Computed values

gaseous CFClI, name: chlorofluoroiodomethyl radical by ωB97M-V//ωB97X-D3(BJ) → C 2p share of the orbital emptied by vertical ionization 43 %, I 5p share of the orbital emptied by vertical ionization 21 %, Cl 3p share of the orbital emptied by vertical ionization 15 %, F 2p share of the orbital emptied by vertical ionization 9 %, C 2s share of the orbital emptied by vertical ionization 7 %, share of the orbital emptied by vertical ionization that lies outside the free atoms' occupied shells 4 %
organosilicate glass (SiCOH) with one methyl group to three Si (modelled as Si30C10O55H30), reaction Si-O + H2O → Si-OH + H-O of one molecule with one Si-O bond, at one 1.63 Å bond picked for a low product, with the attacked Si bonded to 3 O and 1 C, and the leaving O to 2 Si at an angle of 151° to the bond by r2SCAN+rVV10 (remark: this method missed its lab check on reaction energies; the glass is a bond-switching model) → free energy of reaction (each gas at 1 bar, 25 °C) -0.22 eV, free energy of reaction (each gas at 1 bar, 400 °C) 0.38 eV, free energy of reaction (each gas at 1 bar, 900 °C) 1.14 eV
a parallel bilayer of H-MoTe2 in AbA BcB stacking, at -4% biaxial strain, sites lettered from the bottom, anions in capitals by optB86b-vdW (remark: not checked against measurements) → electrostatic potential step (vacuum above minus below) -34.0 mV, interlayer shear mode of rigid layers 14.7 cm-1, interlayer breathing mode of rigid layers 23.8 cm-1, splitting of the top two valence bands at K 41 meV, mean electrostatic potential at the upper layer's atoms minus the lower's -30.3 mV
2H-WSe2, interstitial Al, in the growth that favours it most, with chemical potentials relative to the elements of -1.1 eV for Al by r2SCAN+rVV10 with HSE06 band edges (remark: a lower state may be missing; not checked against measurements) → formation energy with Fermi level at valence band top (charge +2) 2.36 eV, formation energy with Fermi level at valence band top (charge +1) 2.73 eV, formation energy with Fermi level in mid gap 3.48 eV
a-InGaZnO (In:Ga:Zn = 2:2:1), In atom (bonded to 6 O; 3.88 Å from the defect) at interstitial H (charge -1; as H on metal; nearest metals Ga at 1.5 Å, Ga at 2.5 Å, In at 2.6 Å, In at 3.0 Å and In at 3.1 Å) by r²SCAN (remark: such values missed their lab check, which had only other elements; a learned potential made the glass; usually not the lowest form at this charge; includes a lasting rearrangement of the glass) → quadrupole coupling C_Q of ¹¹⁵In 198 MHz, field-gradient asymmetry η 0.67
gaseous MoOS2, name: oxodisulfidomolybdenum by B2GP-PLYP-D3(BJ)//ωB97X-D3(BJ) (remark: not checked against measurements) → adiabatic ionization energy (the cation is rearranged) 9.06 eV, vertical electron affinity 2.87 eV, adiabatic electron affinity 3.17 eV, anion vertical detachment energy 3.58 eV
loss of one I atom from adsorbed SiCl2I2 to the Ni/Si-terminated NiSi(111) surface, leaving SiCl2I* and I* by r2SCAN+rVV10//rev-vdW-DF2 (remark: the same calculation in rev-vdW-DF2 missed its lab check) → activation barrier from the adsorbed reactant 0.21 eV, energy of the transition state relative to the gas-phase reactant -0.52 eV
single NbOBr2 sheet adopting the NbOI2 crystal structure, at -4% biaxial strain, relaxed from a polar start by HSE06 on r2SCAN+rVV10 geometries (remark: not checked against measurements; it has no polar well) → valence band maximum relative to the vacuum above (at S) -6.469 eV, conduction band minimum relative to the vacuum above (at Γ) -4.600 eV
gas-phase reaction RhF5 → RhF4 + F by a collision-limit estimate on CCSD(T)//PBE0-D3(BJ) with Lindemann falloff (remark: not checked against measurements; a large T1 diagnostic) → log10 of an upper bound on the rate constant in s⁻¹ (300 °C, in 100 Pa of N2) 2.0
a regular O atom near the interface of amorphous Al2O3 on bixbyite In2O3(001), 5.1 Å into the amorphous Al2O3 from interface 2, total charge +1, reaction: O-H → H on another O, sought towards the channel's middle by HSE (remark: one path at one site in one model; the reactants have a lower arrangement; not checked against measurements) → forward barrier 0.49 eV, reaction energy (final less initial state) 0.12 eV
polar orthorhombic Hf0.5Zr0.5O2 (space group 29) with cation-site Y at 12.5% and compensating O vacancies on 3.12% of the O sublattice, stress-free, one quasi-random Hf14Zr14Y4O62 cell, lowest unconstrained path found for polarization reversal in 32 formula units by GGA-PBEsol (remark: not checked against measurements) → switching barrier 62.8 meV per formula unit
gas-phase reaction VBr → V + Br by a collision-limit estimate on CCSD(T)//PBE0-D3(BJ) (remark: not checked against measurements; a ground state's spin is unsure; a large T1 diagnostic) → log10 of an upper bound on the high-pressure rate constant in s⁻¹ (200 °C) -23.5, log10 of an upper bound on the high-pressure rate constant in s⁻¹ (300 °C) -16.8, log10 of an upper bound on the high-pressure rate constant in s⁻¹ (400 °C) -12.2
AlMe3 adsorbed on hydroxylated monoclinic HfO2(001), with 7.6 bridging OH per nm², coverage 0.95 per nm², intact by RPBE-D3//r2SCAN+rVV10 (remark: not checked against measurements) → adsorption energy (against half a free Al2Me6 molecule) -0.94 eV
Ti(CH3NCH2)/C49-TiSi2(021) (Si-terminated, a < c < b) by optB88-vdW//rev-vdW-DF2 (remark: the same calculation in rev-vdW-DF2 missed its lab check) → formation energy (against Ti(s), CH4(g), NH3(g) and H2(g)) 0.51 eV
adsorption structure of H2O on dehydrated a-SiO2 bearing 1.4 free OH nm⁻² and strained, surface-exposed silicon atoms, coverage 0.69 per nm², reacted: split into OH (on Si) and H (on O), 1 O-H bond opened by ωB97M-V//r2SCAN+rVV10 (remark: the same calculation in r2SCAN+rVV10 missed its lab check; one small patch, and a learned potential made the glass; the surface is metastable, as it has a lower form; other products may be lower) → reactive adsorption energy from the gas (negative if exothermic) -1.94 eV
Ni(C2H4O7P2)(H2O)4²⁻ (aq), octahedral, triplet, ligand bound by 2 phosphoryl O, protonated at alcohol O; ligand, in any protonation state: 1-hydroxyethane-1,1-diphosphonate by ωB97M-V/SMD//B3LYP-D4 with no outer waters → Wiberg bond order from Ni to the ligand's phosphoryl O 0.21, lowest Wiberg bond order from Ni to water 0.14, highest Wiberg bond order from Ni to water 0.16